First-principles data

Task: estimate the DFT (r2SCAN) result for the (001) surface of LuPd2Si2 (I4/mmm) (ending in half a plane of Si over 2 Pd).
Answer: work function 4.74 eV

Task: estimate the DFT (r2SCAN) result for the complex formed by substitutional B on the Mg site and a Mg vacancy (B_Mg–V_Mg) in magnesia (MgO) (remark: at or just beyond a band edge in HSE06).
Answer: transition level ε(-1/-3) measured from the VBM 5.99 eV

Q: What does DFT (r2SCAN) give for a (101)-oriented surface of tetragonal MgPd4Au3 (I4/mmm, #139) (top layer Au, then Pd and Mg)?
A: The work function is 4.81 eV.

Q: What does r2SCAN+rVV10 with HSE06 band edges give for N on S's site in stibnite Sb2S3 (Pnma) (site 4c at 0.38 0.25 0.56, in the growth that favours it most)?
A: The E_form (EF at midgap) is 2.31 eV.

Task: estimate the hybrid DFT (HSE06) result for the complex formed by substitutional N on the As site and substitutional Zn on the Ga site (N_As–Zn_Ga) in gallium(III) arsenide (GaAs).
Answer: association energy (> 0 is attractive) for p-type limit, EF = Ev 0.26 eV, association energy (> 0 is attractive) for EF = Ev + Eg/2 0.26 eV, association energy (> 0 is attractive) for n-type limit, EF = Ec 0.26 eV and association energy (> 0 is attractive) for neutral pair from neutral constituents 0.26 eV

Q: What does r2SCAN with HSE06 band edges give for N on O's site in CaGeO3 perovskite (Pnma) (site 8d at 0.21 0.54 0.71)?
A: The emission FWHM at 300 K for hole capture in charge state -1 is 0.65 eV.

Task: estimate the DFT (r2SCAN) result for a (010)-oriented surface of orthorhombic RhAsS (Pca21, #29) (top layer S, then Rh).
Answer: γ_surf 0.94 J/m^2

Task: estimate the DFT (r2SCAN) result for Bi2(SO4)3 (R-3).
Answer: theoretical bandgap 5.05 eV